Simulation summary

CH3C(O)2N/Cu(111); rev-vdW-DF2 (remark: some starts fell apart, so it may be short-lived); shortest bond from adsorbate C to surface Cu: 2.25 Å; shortest bond from adsorbate N to surface Cu: 1.90 Å; shortest bond from adsorbate O to surface Cu: 2.03 Å; C-H bond length within the adsorbate: 1.10 Å; C-C bond length within the adsorbate: 1.52 Å; C-N bond length within the adsorbate: 1.49 Å